Calculated properties

V3Ag2PoS6 in P-62m by DFT (r2SCAN) → V/N 18 Å³ per atom
Au2Y6Se3S in C2/m by DFT (r2SCAN) → elastic tensor component C44 73.7 GPa, elastic tensor component C55 36.1 GPa, elastic tensor component C66 26.4 GPa, elastic tensor component C15 20.4 GPa, elastic tensor component C25 -15.6 GPa, elastic tensor component C35 -13.5 GPa
Ga3ZnBa in I4mm by DFT (r2SCAN) → interband part of Im ε(ω) at a photon energy of 0.5 eV 53, interband part of Im ε(ω) at a photon energy of 0.75 eV 24, interband part of Im ε(ω) at a photon energy of 1 eV 19, interband part of Im ε(ω) at a photon energy of 1.25 eV 16, interband part of Im ε(ω) at a photon energy of 1.5 eV 17, interband part of Im ε(ω) at a photon energy of 2 eV 20
AgRh2Sc3 in P4/mmm by DFT (r2SCAN) → resistivity–mean free path product along the worst axis 13.7 ×10⁻¹⁶ Ω m²